Calculated properties

We ran rev-vdW-DF2 on GeHf2N4 in R3m and found that its calculated band gap is 0.42 eV.
We ran PBE+U on TiWO5 in Cc (+2.4% biaxial strain in the (100) plane, other dimensions held) and found that its calculated band gap is 2.31 eV.